DFT results

formula & case & method & remark & net Bader charge per unit area of the lower Al [e/nm²] & net Bader charge per area of the upper NiSi [e/nm²] \\
\hline
the fcc Al(111) / MnP-type NiSi(010) junction & listed from the bottom up, matched at 4:1 surface cells, strained by up to 2.2%, each crystal's close-packed rows turned from the last one's by 14° & r2SCAN & an idealized interface & 10.4 & -10.4 \\